Computed values

the short-circuited W(110)/Pca2_1-ZrO2(001)/W(110) heterostructure (8 cation planes thick, bcc W strained to fit the film, abrupt single-domain model, polarization counted from cubic fluorite, with 1/2 H added for each outermost cation at its top interface, polarized away from the top interface) was studied in PBEsol with a finer k-mesh on r2SCAN+rVV10 geometries (remark: the same calculation in HSE06 missed its lab check), where its electron Schottky barrier height with polarization pointing away from the interface equals 1.31 eV, its Schottky barrier for electrons Φ_Bn (P toward the contact) equals 1.64 eV, its hole SBH at the interface on the tail side of the polarization vector equals 2.54 eV and its hole injection barrier at the electrode to which the polarization points equals 2.21 eV. Within PBEsol on r2SCAN+rVV10 geometries, a shorted parallel-plate capacitor made of (0001)-oriented WZ Ga0.67Sc0.33N and (111)-oriented, zirconium-terminated ZrN electrodes (monodomain ordered-alloy slab of 8 cation planes, minority cations forming zigzag chains, NaCl-structure ZrN strained to be commensurate with the slab) (remark: the same calculation in HSE06 missed its lab check; an interface reacted; carriers spilled into the film in r2SCAN+rVV10, so barriers and fields reflect a pinned band edge, not the interface) is found to have an electron Schottky barrier height with polarization pointing away from the interface of -0.06 eV, a Schottky barrier for electrons Φ_Bn (P toward the contact) of 1.12 eV, a hole SBH at the interface on the tail side of the polarization vector of 3.08 eV and a hole injection barrier at the electrode to which the polarization points of 1.90 eV. Within HSE06 band edges on the r2SCAN+rVV10 line-up, a shorted capacitor of tetragonal (P4mm) PbZr0.5Ti0.5O3 (001) between Ni(001) electrodes (17 cation planes thick, ending in PbO, ordered alloy, fcc Ni strained to fit the film, single domain) (remark: this method missed its lab check; an interface reacted) is found to have an electron Schottky barrier height with polarization pointing away from the interface of 1.43 eV, a Schottky barrier for electrons Φ_Bn (P toward the contact) of 1.35 eV, a hole SBH at the interface on the tail side of the polarization vector of 2.10 eV and a hole injection barrier at the electrode to which the polarization points of 2.17 eV. Within RPBE on r2SCAN+rVV10 geometries, a shorted capacitor of tetragonal (P42/nmc) HfO2 (100) between Ta-ended TaN(111) electrodes (8 cation planes thick, clamped to the polar phase's lattice, pseudocubic indices, fourfold axis in the plane along the polar phase's long axis, rock-salt TaN strained to fit the film, abrupt single-domain model) (remark: the same calculation in HSE06 missed its lab check; an electrode reconstructed) is found to have an electron barrier height averaged over both interfaces of 0.81 eV and a mean VBO of the two electrode interfaces (E_F − E_V) of 4.00 eV. Within PBEsol on r2SCAN+rVV10 geometries, the Cr(001)/P4mm-PbZr0.5Ti0.5O3(001)/Cr(001) junction in short circuit (17 cation planes thick, ending in (Zr,Ti)O2, ordered alloy, bcc Cr strained to fit the film, abrupt single-domain model) (remark: the same calculation in HSE06 missed its lab check; carriers spilled into the film in r2SCAN+rVV10, so barriers and fields reflect a pinned band edge, not the interface) is found to have an electron Schottky barrier height with polarization pointing away from the interface of 0.47 eV, a Schottky barrier for electrons Φ_Bn (P toward the contact) of -0.10 eV, a hole SBH at the interface on the tail side of the polarization vector of 1.93 eV and a hole injection barrier at the electrode to which the polarization points of 2.50 eV. a shorted capacitor of wurtzite ZnO (0001) between Mo(110) electrodes (8 cation planes thick, bcc Mo strained to fit the film, single domain) was studied in HSE06 band edges on the r2SCAN+rVV10 line-up (remark: this method missed its lab check; an interface reacted; carriers spilled into the film in r2SCAN+rVV10, so barriers and fields reflect a pinned band edge, not the interface), where its electron Schottky barrier height with polarization pointing away from the interface equals -0.27 eV, its Schottky barrier for electrons Φ_Bn (P toward the contact) equals -0.16 eV, its hole SBH at the interface on the tail side of the polarization vector equals 2.82 eV and its hole injection barrier at the electrode to which the polarization points equals 2.71 eV. a shorted capacitor of wurtzite Al0.67Sc0.33N (0001) between Ru(0001) electrodes (8 cation planes thick, ordered alloy with zigzag chains of the rarer cation, hcp Ru strained to fit the film, abrupt single-domain model, with 1/3 N removed for each outermost cation at its top interface, polarized toward the top interface) was studied in HSE06 band edges on the r2SCAN+rVV10 line-up (remark: this method missed its lab check), where its electron Schottky barrier height with polarization pointing away from the interface equals 1.71 eV, its Schottky barrier for electrons Φ_Bn (P toward the contact) equals 1.18 eV, its hole SBH at the interface on the tail side of the polarization vector equals 2.40 eV and its hole injection barrier at the electrode to which the polarization points equals 2.93 eV. Within PBEsol on r2SCAN+rVV10 geometries, a short-circuited IrO2(100)/Hf0.5Zr0.5O2(001)/IrO2(100) capacitor with O-terminated electrodes and monoclinic P21/c Hf0.5Zr0.5O2 (8 cation planes thick, ordered alloy, clamped to the polar phase's lattice, twofold axis a along the polar phase's long axis, rutile IrO2 strained to fit the film, abrupt single-domain model) (remark: the same calculation in HSE06 missed its lab check) is found to have an electron barrier height averaged over both interfaces of 2.03 eV and a mean VBO of the two electrode interfaces (E_F − E_V) of 1.76 eV. the short-circuited W(110)/Pca2_1-HfO2(001)/W(110) heterostructure (8 cation planes thick, bcc W strained to fit the film, abrupt single-domain model, polarization counted from cubic fluorite, with 1/2 O added for each outermost cation at its top interface, polarized away from the top interface) was studied in LDA on r2SCAN+rVV10 geometries (remark: the same calculation in HSE06 missed its lab check), where its electron Schottky barrier height with polarization pointing away from the interface equals 1.64 eV, its Schottky barrier for electrons Φ_Bn (P toward the contact) equals 1.94 eV, its hole SBH at the interface on the tail side of the polarization vector equals 2.67 eV and its hole injection barrier at the electrode to which the polarization points equals 2.37 eV. a shorted capacitor of wurtzite Al0.86Sc0.14N (0001) between V-ended VN(111) electrodes (8 cation planes thick, ordered alloy with zigzag chains of the rarer cation, rock-salt VN strained to fit the film, abrupt single-domain model) was studied in PBEsol with a finer k-mesh on r2SCAN+rVV10 geometries (remark: the same calculation in HSE06 missed its lab check), where its electron Schottky barrier height with polarization pointing away from the interface equals 0.94 eV, its Schottky barrier for electrons Φ_Bn (P toward the contact) equals 1.78 eV, its hole SBH at the interface on the tail side of the polarization vector equals 2.49 eV and its hole injection barrier at the electrode to which the polarization points equals 1.65 eV. Within HSE06 band edges on the r2SCAN+rVV10 line-up, a shorted capacitor of wurtzite Al0.67Sc0.33N (0001) between Ti-ended TiN(111) electrodes (8 cation planes thick, ordered alloy with zigzag chains of the rarer cation, rock-salt TiN strained to fit the film, single domain, with Al in place of the metal of the electrode's first plane at its top interface, polarized toward the top interface) (remark: this method missed its lab check; the electrode is strained by up to 5.6%) is found to have an electron Schottky barrier height with polarization pointing away from the interface of 1.01 eV, a Schottky barrier for electrons Φ_Bn (P toward the contact) of 1.98 eV, a hole SBH at the interface on the tail side of the polarization vector of 3.29 eV and a hole injection barrier at the electrode to which the polarization points of 2.31 eV. Within LDA on r2SCAN+rVV10 geometries, a shorted capacitor of wurtzite Al0.67Sc0.33N (0001) on Pt(111) and under W-ended WN(0001) (8 cation planes thick, ordered alloy with zigzag chains of the rarer cation, fcc Pt and NiAs-type WN strained to fit the film, abrupt single-domain model, polarized away from the top interface) (remark: the same calculation in HSE06 missed its lab check) is found to have an electron Schottky barrier height with polarization pointing away from the interface of 0.53 eV, a Schottky barrier for electrons Φ_Bn (P toward the contact) of 1.86 eV, a hole SBH at the interface on the tail side of the polarization vector of 2.35 eV and a hole injection barrier at the electrode to which the polarization points of 1.01 eV. the Pd(001)/P4mm-PbZr0.5Ti0.5O3(001)/Pd(001) junction in short circuit (16 cation planes thick, ending in (Zr,Ti)O2 below and PbO above, ordered alloy, fcc Pd strained to fit the film, single domain, polarized away from the top interface) was studied in PBEsol on r2SCAN+rVV10 geometries (remark: the same calculation in HSE06 missed its lab check; an interface reacted), where its electron Schottky barrier height with polarization pointing away from the interface equals 1.54 eV, its Schottky barrier for electrons Φ_Bn (P toward the contact) equals 0.38 eV, its hole SBH at the interface on the tail side of the polarization vector equals 0.87 eV and its hole injection barrier at the electrode to which the polarization points equals 2.02 eV. a shorted capacitor of tetragonal (P4mm) KNbO3 (001) between Fe(001) electrodes (17 cation planes thick, ending in NbO2, bcc Fe strained to fit the film, abrupt single-domain model) was studied in PBEsol on r2SCAN+rVV10 geometries (remark: the same calculation in HSE06 missed its lab check; sensitive to the k-mesh; carriers spilled into the film in r2SCAN+rVV10, so barriers and fields reflect a pinned band edge, not the interface), where its electron Schottky barrier height with polarization pointing away from the interface equals 0.21 eV, its Schottky barrier for electrons Φ_Bn (P toward the contact) equals -0.42 eV, its hole SBH at the interface on the tail side of the polarization vector equals 1.33 eV and its hole injection barrier at the electrode to which the polarization points equals 1.96 eV. Within HSE06 band edges on the r2SCAN+rVV10 line-up, the short-circuited Ru(0001)/Pca2_1-ZrO2(111)/Ru(0001) heterostructure (6 cation planes thick, hcp Ru strained to fit the film, abrupt single-domain model, polarization counted from cubic fluorite, with 1/2 O removed and 1/2 F added for each outermost cation at its top interface, polarized away from the top interface) (remark: this method missed its lab check) is found to have an electron Schottky barrier height with polarization pointing away from the interface of 1.82 eV, a Schottky barrier for electrons Φ_Bn (P toward the contact) of 2.28 eV, a hole SBH at the interface on the tail side of the polarization vector of 3.69 eV and a hole injection barrier at the electrode to which the polarization points of 3.23 eV. a shorted capacitor of polar (Pca21) Hf0.5Zr0.5O2 (001) between Ti-ended TiN(111) electrodes (8 cation planes thick, ordered alloy, rock-salt TiN strained to fit the film, abrupt single-domain model, polarization counted from cubic fluorite, with 1/2 O added and 1/2 H added for each outermost cation at its top interface, polarized away from the top interface) was studied in spin-polarized r2SCAN+rVV10 on geometries relaxed without spin (remark: the same calculation in HSE06 missed its lab check; the film became distorted at an interface), where its electron Schottky barrier height with polarization pointing away from the interface equals 0.76 eV, its Schottky barrier for electrons Φ_Bn (P toward the contact) equals 0.34 eV, its hole SBH at the interface on the tail side of the polarization vector equals 3.82 eV and its hole injection barrier at the electrode to which the polarization points equals 4.24 eV. Within PBEsol on r2SCAN+rVV10 geometries, a shorted parallel-plate capacitor made of (0001)-oriented WZ Al0.86Sc0.14N and (111)-oriented, nitrogen-terminated TaN electrodes (8 cation layers thick, ordered alloy with minority cations in zigzag chains, rock-salt TaN strained to match the film, abrupt interfaces, single domain) (remark: the same calculation in HSE06 missed its lab check; an electrode reconstructed) is found to have an electron Schottky barrier height with polarization pointing away from the interface of 2.08 eV, a Schottky barrier for electrons Φ_Bn (P toward the contact) of 2.01 eV, a hole SBH at the interface on the tail side of the polarization vector of 1.28 eV and a hole injection barrier at the electrode to which the polarization points of 1.35 eV. Within RPBE on r2SCAN+rVV10 geometries, the Al(001)/P4mm-PbTiO3(001)/Al(001) junction in short circuit (16-cation-plane film, TiO2-terminated at the bottom and PbO-terminated at the top, Al (fcc) strained to the film in-plane lattice, sharp interfaces, single domain, polarization down, away from the top electrode) (remark: the same calculation in HSE06 missed its lab check; an electrode reconstructed; sensitive to the k-mesh; carriers spilled into the film in r2SCAN+rVV10, so barriers and fields reflect a pinned band edge, not the interface) is found to have an electron Schottky barrier height with polarization pointing away from the interface of 0.23 eV, a Schottky barrier for electrons Φ_Bn (P toward the contact) of -0.53 eV, a hole SBH at the interface on the tail side of the polarization vector of 1.46 eV and a hole injection barrier at the electrode to which the polarization points of 2.22 eV. Within TASK on r2SCAN+rVV10 geometries, a shorted capacitor of tetragonal (P4mm) PbZr0.5Ti0.5O3 (001) between Rh(001) electrodes (16 cation planes thick, ending in (Zr,Ti)O2 below and PbO above, ordered alloy, fcc Rh strained to fit the film, single domain, polarized toward the top interface) (remark: the same calculation in HSE06 missed its lab check; the electrode is strained by up to 6.0%) is found to have an electron Schottky barrier height with polarization pointing away from the interface of 1.80 eV, a Schottky barrier for electrons Φ_Bn (P toward the contact) of 1.44 eV, a hole SBH at the interface on the tail side of the polarization vector of 1.61 eV and a hole injection barrier at the electrode to which the polarization points of 1.97 eV. Within TASK on r2SCAN+rVV10 geometries, a shorted capacitor of polar (Pca21) Hf0.5Zr0.5O2 (001) between RuAl(110) electrodes (8 cation planes thick, ordered alloy, CsCl-type RuAl strained to fit the film, abrupt single-domain model, polarization counted from cubic fluorite, with 1/2 O removed and 1/2 N added for each outermost cation at its top interface, polarized away from the top interface) (remark: the same calculation in HSE06 missed its lab check) is found to have an electron Schottky barrier height with polarization pointing away from the interface of 1.98 eV, a Schottky barrier for electrons Φ_Bn (P toward the contact) of 1.99 eV, a hole SBH at the interface on the tail side of the polarization vector of 3.36 eV and a hole injection barrier at the electrode to which the polarization points of 3.35 eV. the short-circuited Ru(0001)/Pca2_1-Hf0.5Zr0.5O2(111)/Ru(0001) heterostructure (6 cation planes thick, ordered alloy, hcp Ru strained to fit the film, single domain, polarization counted from cubic fluorite, with Ga in place of all the outermost cations and 1/2 O removed for each outermost cation at its top interface, polarized toward the top interface) was studied in r2SCAN+rVV10 (remark: the same calculation in HSE06 missed its lab check; an interface reacted), where its electron Schottky barrier height with polarization pointing away from the interface equals 1.85 eV, its Schottky barrier for electrons Φ_Bn (P toward the contact) equals 2.70 eV, its hole SBH at the interface on the tail side of the polarization vector equals 2.73 eV and its hole injection barrier at the electrode to which the polarization points equals 1.88 eV. a short-circuited capacitor of tetragonal P4mm PbZr0.5Ti0.5O3(001) with Ni-terminated NiAl(001) electrodes (17 cation planes thick, ending in (Zr,Ti)O2, ordered alloy, CsCl-type NiAl strained to fit the film, abrupt single-domain model) was studied in PBEsol with a finer k-mesh on r2SCAN+rVV10 geometries (remark: the same calculation in HSE06 missed its lab check; carriers spilled into the film in r2SCAN+rVV10, so barriers and fields reflect a pinned band edge, not the interface), where its electron Schottky barrier height with polarization pointing away from the interface equals 1.14 eV, its Schottky barrier for electrons Φ_Bn (P toward the contact) equals -0.12 eV, its hole SBH at the interface on the tail side of the polarization vector equals 1.28 eV and its hole injection barrier at the electrode to which the polarization points equals 2.54 eV. Within TASK on r2SCAN+rVV10 geometries, a shorted capacitor of polar (Pca21) Hf0.5Zr0.5O2 (111) between Rh(111) electrodes (6 cation planes thick, ordered alloy, fcc Rh strained to fit the film, abrupt single-domain model, polarization counted from cubic fluorite, with 1/2 O added and 1/2 H added for each outermost cation at its top interface, polarized toward the top interface) (remark: the same calculation in HSE06 missed its lab check) is found to have an electron Schottky barrier height with polarization pointing away from the interface of 2.55 eV, a Schottky barrier for electrons Φ_Bn (P toward the contact) of 2.99 eV, a hole SBH at the interface on the tail side of the polarization vector of 2.77 eV and a hole injection barrier at the electrode to which the polarization points of 2.33 eV. a shorted capacitor of polar (Pca21) Hf0.5Zr0.5O2 (001) between Mo(110) electrodes (8 cation planes thick, ordered alloy, bcc Mo strained to fit the film, abrupt single-domain model, polarization counted from cubic fluorite, with W in place of the metal of the electrode's first plane at its top interface, polarized toward the top interface) was studied in HSE06 band edges on the r2SCAN+rVV10 line-up (remark: this method missed its lab check), where its electron Schottky barrier height with polarization pointing away from the interface equals 2.00 eV, its Schottky barrier for electrons Φ_Bn (P toward the contact) equals 2.43 eV, its hole SBH at the interface on the tail side of the polarization vector equals 3.78 eV and its hole injection barrier at the electrode to which the polarization points equals 3.35 eV.